Simulation summary

α-cristobalite SiO2(101) surface with 4.9 single silanol groups per nm², band of the symmetric Si-H stretch of SiH2 bonded to Cl and O (one mode per cell) at the reacting site after the step O-SiMe3* + SiH2Cl2 → O-SiH2Cl* + SiMe3Cl (earlier: SiMe3(NMe2) binds at O-H and loses NMe2 as HNMe2), cell area 1.6 nm² | rev-vdW-DF2 (remark: such values missed their lab check in r2SCAN+rVV10; the product may have lower forms) | harmonic wavenumber 2194 cm-1